Computed values

Pt3Hf3Re8Se12S16 (P-1), (001) surface / r2SCAN+rVV10 / γ<sub>surf</sub>: 0.15 J m-2
magnesium vanadium oxide (Mg<sub>4</sub>VO<sub>5</sub>) (#139), (0 0 1) slab / r2SCAN+U (remark: may be polar) / γ<sub>surf</sub>: 1.22 J m-2
Pt<sub>4</sub>Ge<sub>3</sub>SiTe<sub>4</sub> (#146), (10-11) slab / r2SCAN+rVV10 (remark: may be polar) / γ<sub>surf</sub>: 1.12 J m-2
ordered Sn<sub>0.125</sub>Ge<sub>0.875</sub>B<sub>3</sub> (#8), (1 1 0) slab / r²SCAN (remark: may be polar) / γ<sub>surf</sub>: 2.21 J m-2
rubidium silver cadmium telluride (RbAgCdTe<sub>2</sub>) (#62), (1 0 0) slab / r2SCAN+rVV10 / γ<sub>surf</sub>: 0.32 J m-2
Fe<sub>2</sub>CoGa intermetallic (#216), (3 3 1) slab / r²SCAN / γ<sub>surf</sub>: 2.12 J m-2
Mg2BiN (P63/mmc), (20-21) surface / r²SCAN / γ<sub>surf</sub>: 0.79 J m-2
alpha-tantalum hemicarbide, (01-11) slab / r²SCAN / γ<sub>surf</sub>: 2.68 J m-2
zinc gallium nitride (Zn<sub>3</sub>Ga<sub>4</sub>N<sub>6</sub>) (#58), (0 1 1) slab / r²SCAN / γ<sub>surf</sub>: 1.57 J m-2
AgTiS2 (P63/mmc), (10-10) surface / PBEsol / γ<sub>surf</sub>: 0.45 J m-2
hafnium cobalt tin telluride (Hf<sub>2</sub>Co<sub>2</sub>SnTe) (#115), (1 0 0) slab, spin polarisation off / r2SCAN+rVV10 (remark: may be polar) / γ<sub>surf</sub>: 2.16 J m-2
DyNi₃Al₉(0001) surface (R32, #155), different cut, spin-unpolarized / r²SCAN / γ<sub>surf</sub>: 1.79 J m-2